Computed values

Calculations on an O monovacancy complexed with an In substitutional on Hf (VO–InHf) in baddeleyite-type hafnium oxide (charge -3, on the O site with 3 Hf at 2.04 to 2.14 Å, atom: O with 2 Hf at 2.02 to 2.08 Å and 1 In at 2.14 Å, 2.1 Å from the defect) with HSE06 ΔSCF on r²SCAN geometries (remark: such values missed their lab check) yield a core-level O 1s binding-energy shift (relative to the same site in the perfect crystal) of -1.02 eV and a core-level O 1s binding-energy shift (relative to the mean over O's sites in the perfect crystal) of -1.28 eV. Calculations on an O atom (bonded to 1 Si at 1.64 Å and 2 Hf at 2.15 to 2.27 Å; 2.6 Å from the defect's centre; 0.2 Å into the amorphous SiO2 from the interface) at interstitial H (charge -1; 0.5 Å into the amorphous SiO2 from the interface) in a stack of bilayer of a-Hf₀.₅Zr₀.₅O₂ on top of a-SiO₂ with HSE06 ΔSCF (remark: atoms' shifts narrowly missed their lab check; one small model of the interface; includes a wider rearrangement of the stack) yield a core-level O 1s binding-energy shift (relative to the same atom without the defect) of 0.65 eV. With PBEsol ΔSCF on HSE06 geometries, we obtain for an O atom (bonded to 3 Si at 1.78 to 1.92 Å; 4.4 Å from the defect's centre; 1.7 Å into the amorphous SiO2 from the interface) at an O vacancy (charge +2; 5.2 Å into the amorphous SiO2 from the interface) in a stack of SiO₂/Si₃N₄ interface (remark: atoms' shifts narrowly missed their lab check; one small model of the interface; not converged with the cell's size) a core-level O 1s binding-energy shift (relative to the mean line inside the amorphous SiO2 without the defect) of 2.42 eV and an initial-state part of the O 1s shift (relative to the mean line inside the amorphous SiO2 without the defect) of 3.35 eV. With r²SCAN ΔSCF, we obtain for a Si-on-Hf antisite complexed with a N substitutional on O (SiHf–NO) in zircon-type hafnium silicate (charge +1, atom: O with 1 N at 1.52 Å, 1 Si at 1.70 Å and 1 Hf at 2.29 Å, 1.5 Å from the defect) (remark: such values missed their lab check) a core-level O 1s binding-energy shift (relative to the perfect crystal) of 2.18 eV, an initial-state part of the O 1s shift (relative to the perfect crystal) of 2.36 eV and a final-state (screening) part of the O 1s shift (relative to the perfect crystal) of -0.18 eV. Calculations on an interstitial H atom complexed with a Si substitutional on La (Hᵢ–Si_{La}) in A-lanthanum oxide (charge -2, atom: O with 1 Si at 1.72 Å and 3 La at 2.50 to 2.77 Å, 1.7 Å from the defect) with r²SCAN ΔSCF (remark: such values missed their lab check) yield a core-level O 1s binding-energy shift (relative to the same site in the perfect crystal) of 0.54 eV, a core-level O 1s binding-energy shift (relative to the mean over O's sites in the perfect crystal) of 0.67 eV, an initial-state part of the O 1s shift (relative to the same site in the perfect crystal) of 0.31 eV and a final-state (screening) part of the O 1s shift (relative to the same site in the perfect crystal) of 0.23 eV. Calculations on an O atom (of a hydroxyl; neighbours Zn at 1.92 Å (which has 4 O), Zn at 2.03 Å (5 O), Zn at 2.15 Å (4 O); H at 0.973 Å; 0.97 Å from the defect) at interstitial H (charge +1; as a hydroxyl; nearest metals Zn at 2.4 Å, Zn at 2.5 Å, Zn at 2.7 Å, Zn at 2.8 Å and Ga at 3.1 Å) in amorphous InGaZnO_x (In/Ga/Zn molar ratio 3/1/2) with r²SCAN ΔSCF (remark: a learned potential made the glass; without the cell's charged background, about 0.2 eV higher per unit of positive charge) yield a core-level O 1s binding-energy shift (relative to its element's mean in the defect-free film) of 1.84 eV. With PBEsol ΔSCF on HSE06 geometries, we obtain for an O atom (bonded to 2 Si at 1.62 Å with an angle of 128°; 2.2 Å from the defect's centre; 5.3 Å into the amorphous SiO2 from the interface) at a Si dangling bond (backed by three O) with added Cl (charge 0; 4.6 Å into the amorphous SiO2 from the interface) in a stack of SiO₂ on Si₀.₇₅Ge₀.₂₅(110) pseudomorphic to Si (remark: atoms' shifts narrowly missed their lab check; one small model of the interface) a core-level O 1s binding-energy shift (relative to the same atom without the defect) of 0.18 eV, an initial-state part of the O 1s shift (relative to the same atom without the defect) of 0.19 eV and a final-state (screening) part of the O 1s shift (relative to the same atom without the defect) of -0.01 eV. Calculations on an O atom (bonded to 2 Si at 1.62 to 1.63 Å with an angle of 139°; 2.9 Å from the defect's centre; 0.7 Å into the amorphous SiO2 from the Si/SiO2 interface at the channel's upper face) at a Si dangling bond (backed by two Si and one O) with added SH (charge 0; at the Si/SiO2 interface at the channel's upper face) in a stack of HfO2/SiO2 on Si(001) with r²SCAN ΔSCF on HSE06 geometries (remark: atoms' shifts narrowly missed their lab check; one small model of the interface) yield a core-level O 1s binding-energy shift (relative to the same atom without the defect) of 0.08 eV.